| formula | system | theory | Si-Cl distance at the transition state (a bond that the reaction forms) [Å] | Si-H distance at the transition state (a bond that the reaction forms) [Å] | scissile Cl–H bond length in the transition structure [Å] | TS bond distance of the Si–Si bond cleaved in the reaction [Å] | lower bound on the magnitude of the TS imaginary frequency [cm-1] |
|---|---|---|---|---|---|---|---|
| Br/Si(100)-(2×1) with Br-Si-Si-Br dimers | etch step (*Si)2(*SiBr)SiBr + HCl(g) → (*Si)2SiBrCl + *SiHBr (HCl breaking the Si-Si dimer bond), 1.18 nm² cell | r²SCAN+rVV10 | 3.11 | 1.73 | 1.84 | 2.92 | 678 |